180° domain wall on the (213̄0) plane in wurtzite ZnO, IDB* inversion domain boundary, kinks every 2½ unit cells, wall step by motion of these kinks
functional: r2SCAN+rVV10
d_mean(Zn) inside a domain: 1.967 Å
average zinc bond length at the domain wall: 1.965 Å
d_mean(Zn) at the domain-wall-motion transition state: 1.974 Å